First-principles data

MgMn2NbO6 (space group No. 1)
functional: HSE06
magnetization M: 0.1 μ_B/atom

beta-RbCrCl3 (space group C2/m)
functional: mBJ
magnetization M: 0.8 μ_B/atom